First-principles data

CaHfO3 perovskite ((001) film at -3% biaxial strain, space group P21/m) was studied in DFT (LDA) (remark: not checked against measurements), where its elastic strain energy relative to the stress-free state equals 127.0 meV per formula unit and its avg. in-plane stress (tensile +, compressive −) equals -11.5 GPa.
SiCl2CH3(ads) → SiClCH3(ads) + Cl(ads) on Si-terminated PtSi(011) (axes b < a < c) was studied in r2SCAN+rVV10//rev-vdW-DF2 (remark: not checked against measurements), where its surface reaction energy ΔE, each adsorbate in its own cell equals -0.22 eV.